Calculated properties

Task: estimate the DFT-LDA result for an isolated sheet of zirconium(IV) sulfide (double layer, interlayer rotation 180°, S over a subsurface S site) (remark: doubtful).
Answer: electron affinity 5.55 eV